* MgSi8C8 [P-6m2]: PBEsol incompressibility 199 GPa
* NiBaK2O3 [P4/mmm]: r2SCAN+U magnetization M 0.00 μ_B/atom
* PtMgGe [F-43m]: r²SCAN incompressibility 110 GPa
* MgAl2Si4C6 [P-3m1], carriers: holes: full matrix elements in PBEsol, on HSE06's bands full-matrix-element hole mobility 12 cm²/(V s)